formula; symmetry; system; method; remark; electron affinity [eV]
Tl2Pd3Se4; Fmmm; (110) surface, 10.8 Å film; LAK; -; 4.67
Pb2CdO2I2; C2/m; sheet, 2 layers; HSE06; -; 2.96
ZnInScSe₃(010) slab; P2₁/m; 7.7 Å thick film; PBEsol; -; 3.70
Mg₂SrI₆; -; nanosheet; PBEsol; -; 2.92
Pt₄S₅Te₃; Pm; nanosheet, layer count 1; rVV10; doubtful; 4.57
AlCdCuS₃(010) slab; Cm; 7.6 Å thick film; HISS; -; 3.37
Rb2PdO2; Cmc21; (010) surface, 16.8 Å film; WC; -; 0.53
HgGeSe(100) slab; Pmn2₁; 7.8 Å thick film; PBEsol+D3(BJ); -; 4.22